We ran LAK on r2SCAN geometries on an O atom (bonded to 4 In at 2.05 to 2.46 Å) in In-Ga-Zn oxide (amorphous, 4:1:1 metal atomic ratio) (defect-free, quenched sample 2) (remark: such values missed their lab check; a learned potential made the glass) and found that its ¹⁷O quadrupolar coupling constant C_Q is -2.41 MHz.
When an extra Mo atom in OSG (SiCOH) with a CH3:Si ratio of 1:3 (mean over cells' lowest sites) is calculated with DD-PBE0 on r2SCAN geometries (remark: not checked against measurements; the glass is a bond-switching model), the transition level ε(2+/1+) measured from the VBM is 4.46 eV and the transition level ε(1+/0) measured from the VBM is 6.34 eV.
We ran r2SCAN on HSE06 geometries on substitutional Rh in Si-I (charge 0, spin 1/2, about C3v symmetry, nucleus: Si with 1 Rh at 2.34 Å and 3 Si at 2.34 Å, with the most spin) (remark: sensitive to the k-mesh; the isotropic part lacks core polarization) and found that its ²⁹Si isotropic hyperfine coupling constant is -80.6 MHz and its silicon-29 dipolar hyperfine coupling constant (A∥ − A_iso)/2 is -26.7 MHz.
We ran DFT (r2SCAN) on an H atom (of a hydroxyl; nearest O at 0.994 and 1.67 Å; its O has Zn at 1.94 Å (which has 4 O), Ga at 1.94 Å (5 O)) at interstitial H (charge -1; as a hydroxyl; nearest metals Zn at 2.4 Å, Ga at 2.5 Å, Ga at 2.7 Å, Zn at 2.9 Å and Zn at 2.9 Å) in glassy InGaZnO4 (remark: such values missed their lab check, which had only other elements; a learned potential made the glass; it may ionize in a larger cell; metals trap two of the electrons, and in HSE06 such forms are almost never as stable as charge +1) and found that its NQCC C_Q for ²H is 0.206 MHz and its asymmetry parameter η of the electric field gradient tensor is 0.10.
When the reaction O-H* + Ti(OiPr)4 → O-Ti(OiPr)3* + iPrOH (first ligand exchange) on OH-terminated amorphous HfO2 (6.7 OH/nm²) (1.19 nm² cell) is calculated with transition-state theory on r2SCAN+rVV10 (remark: this method missed its lab check on barriers; crowded by its periodic images; one patch of a glass that a learned potential made; the products lie above the transition state), the log10 of the rate constant in s⁻¹ from the adsorbed state at 100 °C is 7.1, the log10 of the rate constant in s⁻¹ from the adsorbed state at 200 °C is 8.2, the log10 of the rate constant in s⁻¹ from the adsorbed state at 300 °C is 8.9 and the log10 of the rate constant in s⁻¹ from the adsorbed state at 400 °C is 9.4.
When the band of the O-H stretch of hydrogen-bonded OH bonded to In and Si (one mode per cell) at the reacting site after the step O-H* + InMe3 → O-InMe2* + CH4 on α-cristobalite SiO2(101) with a single-silanol density of 4.9 nm⁻² (1.6 nm² cell) is calculated with r2SCAN+rVV10 (remark: such values missed their lab check in r2SCAN+rVV10; the product may have lower forms), the harmonic frequency is 3585 cm⁻¹ and the ω_harm (D in place of H) is 2611 cm⁻¹.
When the Al(CH3)2Cl·HN(CH3)2 adduct preceding gas-phase protolysis to Al(N(CH3)2)(CH3)2 and HCl (singlet) is calculated with ωB97X-D3(BJ), the Al–Cl separation for the bond that undergoes scission in the reaction is 2.17 angstrom, the Al-Cl Mayer bond order (bond broken by the reaction) is 1.00, the H–N separation for the bond that undergoes scission in the reaction is 1.02 angstrom, the H-N Mayer bond order (bond broken by the reaction) is 0.94, the Al-N bond distance (bond that forms during the reaction) is 2.04 angstrom and the MBO of the Al–N bond that forms in the reaction is 0.51.
We ran r2SCAN with HSE06 band edges on B at an interstitial site in ordered Sc0.125Al0.875N in Cm (an ordered alloy, with the pure elements as reservoirs) (remark: a lower state may be missing; not checked against measurements) and found that its formation energy (E_F = E_g/2) is 2.69 eV and its energetically most favorable charge state, Fermi level halfway between VBM and CBM is 2 e.
We ran ωB97M-V/SMD//B3LYP-D4 on the aqueous cleavage of the Ga-O bond of Ga(OH)2(H2O)-OSn(OH)3 (a cluster model of an oxide of In, Ga, Zn or Sn, such as IGZO or ITO) by water (3 further explicit waters, in pure water, hydrolysis) (remark: this method missed its lab check; includes the metal's uptake of water; the metal may hold too few waters; forms with a further bridge, which can be much lower, were left out) and found that its electronic energy of the reactant complex relative to the isolated reactants is -119.0 kJ/mol, its classical barrier height for Ga–O bond rupture relative to separated reactants is -85.3 kJ/mol and its E_el(product complex) − E_el(separated reactants) is -99.2 kJ/mol.
We ran HSE06-D3(BJ)//r2SCAN+rVV10 on the reaction SiH3(g) + H* → SiH4(g) (abstraction by a radical) at a surface Si atom on hydrogen-covered 4H-SiC(0001) (0.98 nm² cell) (remark: not checked against measurements) and found that its reactant adsorption energy (negative if bound) is -0.24 eV, its E(separated products) − E(separated reactants) is -0.04 eV, its reaction energy to the adsorbed product state, referenced to the separated reactants, before desorption is -0.23 eV and its E_des (product) is 0.19 eV.
When an unsupported (001) film with a thickness of 1.7 nm, made of TiSi2 in Fddd (with a the shortest axis and c the longest, 8 atomic layers, with 5.1 F atoms/nm² adsorbed in an ordered layer on the top face) is calculated with DFT (r2SCAN) (remark: not checked against measurements), the surface binding energy per adsorbed F atom with respect to ½ F2 (negative if favourable, not ZPE-corrected) is -4.68 eV.
When AlF* → Al* + F* on Mo(111) is calculated with RPBE//rev-vdW-DF2, the energy barrier for the surface reaction from the adsorbed initial state is 0.31 eV and the energy of the activated complex relative to the reactant in the gas phase is -2.41 eV.
When an In atom (bonded to 6 O; 2.72 Å from the defect) at interstitial H (charge -1; as a hydroxyl; nearest metals Zn at 2.3 Å, Zn at 2.5 Å, Zn at 2.6 Å, In at 2.7 Å and Zn at 3.0 Å) in amorphous In-Zn-O with In:Zn = 1:3 is calculated with DFT (r2SCAN) (remark: such values missed their lab check, which had only other elements; a learned potential made the glass; it may ionize in a larger cell; metals trap two of the electrons, and in HSE06 such forms are almost never as stable as charge +1), the ¹¹⁵In quadrupolar coupling constant C_Q is 134 MHz and the asymmetry parameter η of the electric field gradient tensor is 0.35.
When NiH in Fm-3m is calculated with optB88-vdW//rev-vdW-DF2 (remark: not checked against measurements), the G_f at 200 °C vs. solid Ni and H2 gas at 1 bar (harmonic) is 0.125 eV atom⁻¹, the G_f at 300 °C vs. solid Ni and H2 gas at 1 bar (harmonic) is 0.154 eV atom⁻¹ and the G_f at 400 °C vs. solid Ni and H2 gas at 1 bar (harmonic) is 0.182 eV atom⁻¹.
When an O atom (bonded to 1 Ga and 3 Zn at 1.88 to 2.19 Å) in In-Ga-Zn oxide (amorphous, 1:3:6 metal atomic ratio) (defect-free, quenched sample 3) is calculated with LAK on r2SCAN geometries (remark: such values missed their lab check; a learned potential made the glass), the ¹⁷O quadrupolar coupling constant C_Q is 2.34 MHz.
We ran DFT-PBEsol on titanium at the coincidence-lattice interface of iridium (111) with the oxygen-terminated (0001) face of α-quartz SiO2 (one solute atom per 0.83 nm², matched at 13:4 surface cells, rotated by 13.9°, SiO2 strained by -0.4% and -0.4%) (remark: the same calculation in r2SCAN missed its lab check; an idealized interface, with no sites tried inside the SiO2; the partner has distorted; the fracture surfaces are metastable; the bare oxygen-rich face may have a lower form) and found that its ΔW_sep per solute atom (Rice-Wang), solute on the Ir fracture surface, negative for embrittlement is 1.99 eV.
We ran HSE06 on r2SCAN geometries on an In atom (bonded to 6 O; 3.62 Å from the defect) at interstitial H (charge +1; as a hydroxyl; nearest metals In at 2.6 Å, In at 2.8 Å, In at 2.8 Å, In at 3.0 Å and Ga at 3.1 Å) in amorphous In-Ga-Zn oxide (In:Ga:Zn = 2:1:1) (remark: such values missed their lab check, which had only other elements; a learned potential made the glass) and found that its ¹¹⁵In quadrupolar coupling constant C_Q is 92 MHz.
We ran r2SCAN+rVV10 on a free-standing (110) film of 7 cation layers cut from polar orthorhombic (Pca21) ZrO2 (polar axis c, bare) (remark: not checked against measurements) and found that its interlayer separation Δz between cation planes 1 and 2 (plane 1 on the higher-vacuum-level side) is 1.827 angstrom, its interlayer separation Δz between cation planes 2 and 3 (plane 1 on the higher-vacuum-level side) is 1.690 angstrom, its interlayer separation Δz between cation planes 3 and 4 (plane 1 on the higher-vacuum-level side) is 2.040 angstrom, its interlayer separation Δz between cation planes 4 and 5 (plane 1 on the higher-vacuum-level side) is 1.554 angstrom, its interlayer separation Δz between cation planes 5 and 6 (plane 1 on the higher-vacuum-level side) is 2.194 angstrom and its interlayer separation Δz between cation planes 6 and 7 (plane 1 on the higher-vacuum-level side) is 1.335 angstrom.
When gaseous AsHBr2 (name: dibromoarsine) is calculated with B2GP-PLYP-D3(BJ)//ωB97X-D3(BJ) (remark: not checked against measurements), the adiabatic ionization energy (AIE) is 9.60 eV, the EA (vertical) is 0.35 eV, the electron affinity E(optimized neutral) − E(optimized anion) is 1.90 eV and the E(neutral) − E(anion) at the anion's equilibrium geometry is 3.75 eV.
When the reaction NH3* + Cl* → NH2* + HCl* on Al-terminated Al3Ta(110) is calculated with r2SCAN+rVV10//rev-vdW-DF2 (remark: the same calculation in rev-vdW-DF2 missed its lab check; a lower minimum lies just before the saddle), the E_a relative to separately adsorbed reactants is 1.46 eV.
When gaseous TaF (name: tantalum monofluoride) is calculated with ωB97M-V//ωB97X-D3(BJ), the 2S+1 (ground state) is 3.
We ran ωB97M-V/SMD//B3LYP-D4 on the third transition state (TS3) in the mechanism by which H3PO4 breaks the Y–O bond of Y(OH)2(H2O)-OY(OH)2(H2O) (a cluster representing Y2O3) in water (3 further explicit waters, etchant at 1 mol/L, a path on which the metal first binds the new group; at this point: Y-O forms) and found that its Wiberg bond index (WBI) for the Y-O bond to the departing group is 0.45, its IAO partial charge of the central Y is 1.47 e, its partial charge on the leaving oxygen from intrinsic atomic orbital analysis is -0.83 e and its Wiberg index of the developing Y···O bond is 0.10.
We ran LAK on r2SCAN geometries on an O atom (bonded to 2 Ga and 1 Zn; 3.04 Å from the defect) at an O vacancy holding two H (charge 0; as two H on metals; the missing O was bonded to 3 Ga; nearest metals Ga at 1.8 Å, Ga at 2.0 Å, Ga at 2.4 Å, Ga at 2.8 Å and Zn at 3.2 Å) in In-Ga-Zn oxide (amorphous, 1:4:1 metal atomic ratio) (remark: such values missed their lab check; a learned potential made the glass) and found that its ¹⁷O quadrupolar coupling constant C_Q is 4.81 MHz.
When a Si atom (bonded to 1 F at 1.61 Å and 3 Si at 2.31 to 2.42 Å; bonded to the added F; 1.5 Å into the Si from the interface) at an O vacancy with added 2 F (charge 0; 0.4 Å into the amorphous SiO2 from the interface) in a stack of atomistic model 2 of SiO2 on the (001) surface of silicon is calculated with HSE06 ΔSCF (remark: atoms' shifts narrowly missed their lab check; one small model of the interface; the frozen core made Si's shifts 12% too large in test molecules), the Si 2p core-level shift relative to the mean binding energy inside defect-free Si is 1.13 eV.
We ran PBE0-D3(BJ)//ωB97X-D3(BJ) on the gas-phase dissociative ionization e⁻ + SiBrI3 → SiI3 + Br⁺ + 2 e⁻ (remark: not checked against measurements) and found that its thermodynamic threshold energy at 0 K is 15.25 eV.
When a threefold-coordinated C atom with one dangling bond and three Si neighbours, near the interface between SiO2 and the polar (0001) and (000-1) faces of 4H-SiC (model no. 4) (0.8 Å into the 4H-SiC from interface 2, the C face, (000-1), of 4H-SiC against SiO2, total charge 0, reaction: C• + H2 → C-H + H) is calculated with DFT (r2SCAN) (remark: one path at one site in one model; the reactants have a lower arrangement; the products have a lower arrangement; the same calculation in HSE06 missed its lab check), the reaction energy is -0.33 eV.
We ran r2SCAN with HSE06 band edges on Cu at an interstitial site in wurtzite ZnO (in the growth that favours it most, with chemical potentials relative to the elements of 0 eV for Cu) (remark: a lower state may be missing; not checked against measurements) and found that its formation energy E_f of the defect with charge +2 for a Fermi level at the top of the valence band is 0.01 eV, its formation energy E_f of the defect with charge +1 for a Fermi level at the top of the valence band is 0.51 eV and its formation energy (E_F = E_g/2) is 1.78 eV.
We ran RPBE on r2SCAN geometries on phosphorus on the ruthenium sublattice at the γ_us configuration for (0001) slip by 1/3[1-100] in Ru in P63/mmc (remark: not checked against measurements) and found that its ΔE_seg (site adjacent to the fault plane, nearest position, negative = segregation favored) is -0.626 eV.
We ran r2SCAN+rVV10 on an isolated Al2O3(001) slab of 6 cation layers built from the θ phase (C2/m) (indexed on a 11.8 × 2.9 × 5.6 Å cell, 2×1 cell, with 2 HCl taken up on each face per 34 Å² cell) (remark: not checked against measurements) and found that its in-plane surface stress τ in the direction of the 5.81 Å cell vector (positive in tension) is -5.44 N/m, its τ_⊥ (surface stress normal to the 5.81 Å cell edge, tension positive) is -1.04 N/m and its magnitude of the surface stress f_xy (x along the 5.81 Å cell edge) is 0.01 N/m.
When Ru on Ge's site in rutile GeO2 in P42/mnm (in its lowest form at each charge) is calculated with hybrid DFT (HSE06) (remark: not checked against measurements), the transition level ε(1+/0) measured from the VBM is 0.88 eV, the pressure dependence of the (+1/0) level above E_V, d(E_T − E_V)/dP is -2 meV/GPa and the pressure coefficient of the energy separation from the (+1/0) level up to the CBM is 55 meV/GPa.
When one Ta atom on free-standing pristine monolayer 1T-SnS2 is calculated with HSE06+rVV10 on r2SCAN+rVV10 geometries (remark: not checked against measurements; may not be converged; a trap on the path costs more to leave), the trans-sheet penetration energy barrier measured from the as-landed position is 1.92 eV.
When substitutional C in diamond-cubic Ge (neutral, 1e20 defects/cm³) is calculated with r2SCAN + T-matrix and Boltzmann transport (remark: this method missed its lab check), the average inverse relaxation time for phonon-defect scattering at 0.5 THz is 0.0099 ns⁻¹, the average inverse relaxation time for phonon-defect scattering at 1 THz is 0.17 ns⁻¹, the average inverse relaxation time for phonon-defect scattering at 1.5 THz is 1.3 ns⁻¹, the average inverse relaxation time for phonon-defect scattering at 2 THz is 12 ns⁻¹, the average inverse relaxation time for phonon-defect scattering at 3 THz is 71 ns⁻¹ and the average inverse relaxation time for phonon-defect scattering at 4 THz is 72 ns⁻¹.